With PET-OMat-S (machine-learned potential), we obtain for ordered PbS0.75Se0.25 (P21/m, #11) a G_Hill of 25.13 GPa, an isotropic Young's modulus in the Voigt–Reuss–Hill (VRH) scheme of 64.36 GPa, a Poisson's ratio ν_H in the Hill approximation of 0.280, a speed of sound (longitudinal, polycrystalline) of 3.315 km/s, an isotropic aggregate V_S of 1.831 km/s and a Debye temperature from elastic constants of 200.5 K.

With PET-OMAD-S (machine-learned potential), we obtain for Y4RhAl (F-43m, #216) a G_Hill of 27.90 GPa, an isotropic Young's modulus in the Voigt–Reuss–Hill (VRH) scheme of 72.83 GPa, an elastic stiffness constant C11 of 105.5 GPa, an elastic stiffness constant C12 of 40.73 GPa, an elastic stiffness constant C44 of 25.25 GPa and a Poisson's ratio ν_H in the Hill approximation of 0.305.

With PET-OMAD-S (machine-learned potential), we obtain for Cs2CaSe2 (Ibam, #72) a G_Hill of 5.48 GPa, an isotropic Young's modulus in the Voigt–Reuss–Hill (VRH) scheme of 14.85 GPa, a Poisson's ratio ν_H in the Hill approximation of 0.355, a speed of sound (longitudinal, polycrystalline) of 2.529 km/s, an isotropic aggregate V_S of 1.200 km/s and a Debye temperature from elastic constants of 117.1 K.

Calculations on Sc2Mn2Fe3CoC2 (Fmmm) with PET-OMat-S (machine-learned potential) yield a G_Hill of 77.36 GPa, an isotropic Young's modulus in the Voigt–Reuss–Hill (VRH) scheme of 202.8 GPa, a highest Gamma-point phonon wavenumber of the calculated cell of 627.5 cm-1, an E_mix (ref. ScMnCo2C and ScMnFe2C, both P4/mmm) of -3.138 meV per atom, a Poisson's ratio ν_H in the Hill approximation of 0.311 and a speed of sound (longitudinal, polycrystalline) of 6.565 km/s.

With MACE-MPA-0+D3(BJ) (machine-learned potential), we obtain for MgGeO3 (P21/m, #11) a G_Hill of 33.31 GPa, an isotropic Young's modulus in the Voigt–Reuss–Hill (VRH) scheme of 84.98 GPa and a Poisson's ratio ν_H in the Hill approximation of 0.275.

Calculations on NbRu5Si4 (P4/mmm) with PBEsol yield a G_Hill of 102.8 GPa, an isotropic Young's modulus in the Voigt–Reuss–Hill (VRH) scheme of 273.6 GPa, an elastic stiffness constant C11 of 506.2 GPa, an elastic stiffness constant C12 of 140.9 GPa, an elastic stiffness constant C13 of 173.4 GPa and an elastic stiffness constant C33 of 449.1 GPa.

With PET-OMat-S (machine-learned potential), we obtain for VCr3 (Cmcm, #63) a G_Hill of 86.74 GPa, an isotropic Young's modulus in the Voigt–Reuss–Hill (VRH) scheme of 229.9 GPa, a Poisson's ratio ν_H in the Hill approximation of 0.325, a speed of sound (longitudinal, polycrystalline) of 6.814 km/s, an isotropic aggregate V_S of 3.469 km/s and a Debye temperature from elastic constants of 506.7 K.

Calculations on Hf2Ti3Si4 (P21/c, #14) with PET-OMat-S (machine-learned potential) yield a G_Hill of 101.2 GPa, an isotropic Young's modulus in the Voigt–Reuss–Hill (VRH) scheme of 247.1 GPa and a Poisson's ratio ν_H in the Hill approximation of 0.221.

With SevenNet-0 (machine-learned potential), we obtain for RbCoBiCl6 (P312) a G_Hill of 5.61 GPa, an isotropic Young's modulus in the Voigt–Reuss–Hill (VRH) scheme of 15.29 GPa, an elastic stiffness constant C11 of 33.06 GPa, an elastic stiffness constant C12 of 21.70 GPa, an elastic stiffness constant C13 of 13.07 GPa and an elastic stiffness constant C33 of 18.56 GPa.

With MACE-MPA-0+D3(BJ) (machine-learned potential), we obtain for InSiCN (P3m1, #156) a G_Hill of 79.78 GPa, an isotropic Young's modulus in the Voigt–Reuss–Hill (VRH) scheme of 206.7 GPa, an elastic stiffness constant C11 of 286.1 GPa, an elastic stiffness constant C12 of 115.0 GPa, an elastic stiffness constant C13 of 87.66 GPa and an elastic stiffness constant C33 of 364.9 GPa.

Calculations on MgZn2WN4 (I-42m, #121) with PBEsol yield a G_Hill of 63.15 GPa, an isotropic Young's modulus in the Voigt–Reuss–Hill (VRH) scheme of 166.1 GPa, an elastic stiffness constant C11 of 214.9 GPa, an elastic stiffness constant C12 of 119.5 GPa and an elastic stiffness constant C13 of 122.1 GPa.

With MACE-MPA-0 (machine-learned potential), we obtain for TiV3Rh4 (I4/mmm, #139) a G_Hill of 74.26 GPa, an isotropic Young's modulus in the Voigt–Reuss–Hill (VRH) scheme of 198.4 GPa, a highest Gamma-point phonon wavenumber of the calculated cell of 235.7 cm-1, a Poisson's ratio ν_H in the Hill approximation of 0.336, a speed of sound (longitudinal, polycrystalline) of 5.758 km/s and an isotropic aggregate V_S of 2.861 km/s.

Calculations on PtPdSi (Amm2, #38) with PET-OMAD-S (machine-learned potential) yield a G_Hill of 47.46 GPa, an isotropic Young's modulus in the Voigt–Reuss–Hill (VRH) scheme of 132.4 GPa, a Poisson's ratio ν_H in the Hill approximation of 0.395, a speed of sound (longitudinal, polycrystalline) of 4.588 km/s, an isotropic aggregate V_S of 1.913 km/s and a Debye temperature from elastic constants of 266.9 K.

Calculations on Ni6Cu7Al (Amm2, #38) with PET-OMat-S (machine-learned potential) yield a G_Hill of 60.48 GPa, an isotropic Young's modulus in the Voigt–Reuss–Hill (VRH) scheme of 161.9 GPa and a Poisson's ratio ν_H in the Hill approximation of 0.338.

With MACE-MPA-0 (machine-learned potential), we obtain for Sc2Pd2Sn (R-3m) a G_Hill of 21.58 GPa, an isotropic Young's modulus in the Voigt–Reuss–Hill (VRH) scheme of 59.96 GPa, an elastic stiffness constant C11 of 149.5 GPa, an elastic stiffness constant C12 of 76.44 GPa, an elastic stiffness constant C13 of 48.99 GPa and an elastic stiffness constant C33 of 165.4 GPa.

With PET-OMat-S (machine-learned potential), we obtain for Ni8Au3 (C2/m, #12) a G_Hill of 54.85 GPa, an isotropic Young's modulus in the Voigt–Reuss–Hill (VRH) scheme of 149.3 GPa, a highest Gamma-point phonon wavenumber of the calculated cell of 255.5 cm-1, a Poisson's ratio ν_H in the Hill approximation of 0.361, a speed of sound (longitudinal, polycrystalline) of 4.479 km/s and an isotropic aggregate V_S of 2.090 km/s.

Calculations on Ta2Mo3 (P4/mmm, #123) with EAM (force field) yield a G_Hill of 94.27 GPa, an isotropic Young's modulus in the Voigt–Reuss–Hill (VRH) scheme of 248.4 GPa, an elastic stiffness constant C11 of 337.5 GPa, an elastic stiffness constant C12 of 170.3 GPa, an elastic stiffness constant C13 of 171.1 GPa and an elastic stiffness constant C33 of 340.6 GPa.

Calculations on Sr2PtI (P21/m) with MACE-MPA-0 (machine-learned potential) yield a G_Hill of 12.57 GPa, an isotropic Young's modulus in the Voigt–Reuss–Hill (VRH) scheme of 32.61 GPa, a Poisson's ratio ν_H in the Hill approximation of 0.297, a speed of sound (longitudinal, polycrystalline) of 2.665 km/s, an isotropic aggregate V_S of 1.432 km/s and a Debye temperature from elastic constants of 147.4 K.

With PET-OMat-S (machine-learned potential), we obtain for Cd4ZnSe2S3 (P1) a G_Hill of 19.17 GPa, an isotropic Young's modulus in the Voigt–Reuss–Hill (VRH) scheme of 51.16 GPa, a highest Gamma-point phonon wavenumber of the calculated cell of 277.9 cm-1, an E_mix (ref. Cd4ZnS5 and Cd4ZnSe5, both I-4) of 3.896 meV per atom, a Poisson's ratio ν_H in the Hill approximation of 0.335 and a speed of sound (longitudinal, polycrystalline) of 3.978 km/s.

With HSE06, we obtain for ordered Cs0.5Rb0.5BrF (Cmcm, #63) a G_Hill of 6.53 GPa, an isotropic Young's modulus in the Voigt–Reuss–Hill (VRH) scheme of 17.43 GPa, an E_mix (ref. RbBrF and CsBrF, both I4/mmm) of 6.122 meV per atom, a Poisson's ratio ν_H in the Hill approximation of 0.335, a speed of sound (longitudinal, polycrystalline) of 2.608 km/s and an isotropic aggregate V_S of 1.300 km/s.

With PET-OMAD-S (machine-learned potential), we obtain for RuPtAl4 (R-3m, #166) a G_Hill of 47.31 GPa, an isotropic Young's modulus in the Voigt–Reuss–Hill (VRH) scheme of 125.8 GPa, an elastic stiffness constant C11 of 185.1 GPa, an elastic stiffness constant C12 of 93.93 GPa, an elastic stiffness constant C13 of 91.63 GPa and an elastic stiffness constant C33 of 186.4 GPa.

With PET-OMAD-S (machine-learned potential), we obtain for Zn2C2P3N (Cc, #9) a G_Hill of 13.37 GPa, an isotropic Young's modulus in the Voigt–Reuss–Hill (VRH) scheme of 34.98 GPa, a highest Gamma-point phonon wavenumber of the calculated cell of 1854 cm-1, an E_mix (ref. ZnCN2 and ZnCP2, both I-42d) of 16.35 meV per atom, a Poisson's ratio ν_H in the Hill approximation of 0.308 and a speed of sound (longitudinal, polycrystalline) of 4.212 km/s.

Calculations on ordered ZnGeP1.5As0.5 (C2, #5) with r2SCAN yield a G_Hill of 52.82 GPa, an isotropic Young's modulus in the Voigt–Reuss–Hill (VRH) scheme of 130.5 GPa, a highest Gamma-point phonon wavenumber of the calculated cell of 386.7 cm-1, a Poisson's ratio ν_H in the Hill approximation of 0.235, a speed of sound (longitudinal, polycrystalline) of 5.823 km/s and an isotropic aggregate V_S of 3.427 km/s.

Calculations on TiTaCu (P4/nmm, #129) with MACE-MPA-0 (machine-learned potential) yield a G_Hill of 50.63 GPa, an isotropic Young's modulus in the Voigt–Reuss–Hill (VRH) scheme of 137.5 GPa, an elastic stiffness constant C11 of 187.0 GPa, an elastic stiffness constant C12 of 147.7 GPa, an elastic stiffness constant C13 of 129.8 GPa and an elastic stiffness constant C33 of 272.9 GPa.

Calculations on Fe5Ge3 (Im-3m, #229) with MACE-MPA-0 (machine-learned potential) yield a G_Hill of 65.03 GPa, an isotropic Young's modulus in the Voigt–Reuss–Hill (VRH) scheme of 170.1 GPa, an elastic stiffness constant C11 of 196.4 GPa, an elastic stiffness constant C12 of 123.3 GPa, an elastic stiffness constant C44 of 95.64 GPa and a highest Gamma-point phonon wavenumber of the calculated cell of 262.4 cm-1.

With PBEsol, we obtain for AgZnGaSe3 (P1, #1) a G_Hill of 21.72 GPa, an isotropic Young's modulus in the Voigt–Reuss–Hill (VRH) scheme of 58.28 GPa, a Poisson's ratio ν_H in the Hill approximation of 0.342, a speed of sound (longitudinal, polycrystalline) of 4.011 km/s, an isotropic aggregate V_S of 1.968 km/s and a Debye temperature from elastic constants of 229.1 K.

Calculations on Al5GaP2As4 (C2) with SevenNet-l3i5 (machine-learned potential) yield a G_Hill of 26.50 GPa, an isotropic Young's modulus in the Voigt–Reuss–Hill (VRH) scheme of 71.59 GPa, a highest Gamma-point phonon wavenumber of the calculated cell of 282.0 cm-1, an E_mix (ref. Al3PAs2 and Ga3PAs2, both Immm) of -4.741 meV per atom, a Poisson's ratio ν_H in the Hill approximation of 0.350 and a speed of sound (longitudinal, polycrystalline) of 5.128 km/s.

Calculations on Hf2TiSiC4 (P3m1, #156) with PBEsol yield a G_Hill of 47.64 GPa, an isotropic Young's modulus in the Voigt–Reuss–Hill (VRH) scheme of 130.5 GPa, an elastic stiffness constant C11 of 246.0 GPa, an elastic stiffness constant C12 of 120.2 GPa and an elastic stiffness constant C13 of 131.2 GPa.

Calculations on FeCuIr4Al8 (Pmmm, #47) with PET-OMat-S (machine-learned potential) yield a G_Hill of 77.47 GPa, an isotropic Young's modulus in the Voigt–Reuss–Hill (VRH) scheme of 200.1 GPa, a highest Gamma-point phonon wavenumber of the calculated cell of 437.5 cm-1, an E_mix (ref. FeIr2Al4 and CuIr2Al4, both P4/mmm) of -3.282 meV per atom, a Poisson's ratio ν_H in the Hill approximation of 0.291 and a speed of sound (longitudinal, polycrystalline) of 5.466 km/s.

With PBEsol, we obtain for CsVSe3 (C2221, #20) a G_Hill of 12.10 GPa, an isotropic Young's modulus in the Voigt–Reuss–Hill (VRH) scheme of 30.43 GPa, a Poisson's ratio ν_H in the Hill approximation of 0.258, a speed of sound (longitudinal, polycrystalline) of 2.692 km/s, an isotropic aggregate V_S of 1.538 km/s and a Debye temperature from elastic constants of 168.9 K.

With MACE-MPA-0 (machine-learned potential), we obtain for Y7CoI12 (R-3) a G_Hill of 10.10 GPa, an isotropic Young's modulus in the Voigt–Reuss–Hill (VRH) scheme of 24.45 GPa, an elastic stiffness constant C11 of 27.42 GPa, an elastic stiffness constant C12 of 7.30 GPa, an elastic stiffness constant C13 of 6.14 GPa and an elastic stiffness constant C33 of 32.66 GPa.

With PBEsol, we obtain for ordered TiSi1.25Ge0.75 (Cm, #8) a G_Hill of 102.8 GPa, an isotropic Young's modulus in the Voigt–Reuss–Hill (VRH) scheme of 245.2 GPa, an E_mix (ref. TiSi2 and TiGe2, both Cmcm) of 16.37 meV per atom, a Poisson's ratio ν_H in the Hill approximation of 0.193, a speed of sound (longitudinal, polycrystalline) of 7.192 km/s and an isotropic aggregate V_S of 4.438 km/s.